DFT results

compound & symmetry & system & functional & remark & result \\
\hline
Ir(111), with a quarter layer of O in fcc hollows (2×2) & - & F atom (bonded to S; F-S 1.65 Å; one of 2 alike) of intact adsorbed SF4, coverage 0.98 per nm² & r²SCAN ΔSCF on r²SCAN+rVV10 geometries & not checked against measurements; at best metastable, as a reacted form is lower & ΔEB(F 1s) + Φ(adsorbate-free surface), relative to gaseous SF₄ F bonded to S at 1.66 Å -2.27 eV; initial-state part of the F 1s shift (relative to F bonded to S in gaseous SF4, F-S 1.66 Å, after adding the adsorbate-free surface's work function) 0.56 eV; final-state (screening) part of the F 1s shift (relative to F bonded to S in gaseous SF4, F-S 1.66 Å, after adding the adsorbate-free surface's work function) -2.83 eV \\
TiC & Fm-3m, no. 225 & iron incorporated on the carbon sublattice (FeC) & r2SCAN & - & partial charge on iron from Bader analysis -0.41 e; atomic magnetic moment of iron 1.46 μ_B; defect relaxation volume 10.6 Å3; shortest Fe-Ti interatomic distance 2.12 Å; shortest Fe-C interatomic distance 2.22 Å \\